r²SCAN run on SbAsP₆ (space group R3) finished: softest optical mode frequency at q = 0 (negative if unstable) = 73.78 cm^-1
PET-OMat-S (machine-learned potential) run on Fe₅Sn (space group Cmmm), on the lattice of Fe5Ge finished: softest optical mode frequency at q = 0 (negative if unstable) = 105.7 cm^-1